DFT results

crystal & space group & theory & result \\
\hline
Ba$_2$Sn & No. 62 & r2SCAN+rVV10 & E$_f$ -0.79 eV/atom \\
C$_2$H$_2$NCl$_2$ & No. 12 & r2SCAN+D4 & ρ 1.86 g/cm^3; energy relative to competing phases 321 meV per atom \\
LiHo(CN$_2$)$_2$ & No. 58 & r2SCAN+rVV10 & E$_f$ -0.91 eV/atom \\
RuIrCu$_2$Zn$_4$ & No. 123 & r²SCAN & incompressibility 165 GPa \\
SrSiN$_2$ & No. 33 & r²SCAN & ρ 4.40 g/cm^3; cohesive energy per atom 5.33 eV/atom \\
Mn4Pt4B & P4/mmm & r²SCAN & ρ 13.40 g/cm^3; energy relative to competing phases 209 meV per atom; cohesive energy per atom 5.12 eV/atom; density of states at the Fermi energy 0.45 per eV per atom \\
Cs$_2$AuBi & No. 67 & r2SCAN+rVV10 & E$_f$ -0.51 eV/atom \\
NaFeH$_3$ & No. 221 & GGA-PBEsol & ρ 3.49 g/cm^3; density of states at the Fermi energy 0.77 per eV per atom \\
Li3SbS4 & I-43m & HSE06 & calculated minimum direct band gap 3.00 eV \\
Rb$_2$Ba$_2$O$_3$ & No. 12 & r2SCAN+rVV10 & E$_f$ -2.06 eV/atom \\
Li$_3$BN$_2$ & No. 12 & r²SCAN & optical dielectric constant 3.62; wavenumber of the lowest optical phonon at the Γ point 81 cm^-1; wavenumber of the highest vibrational mode at the Brillouin zone center with TO–LO splitting 1836 cm^-1 \\
Ti$_4$Co$_7$Si$_4$ & No. 215 & r²SCAN & E$_f$ -0.67 eV/atom \\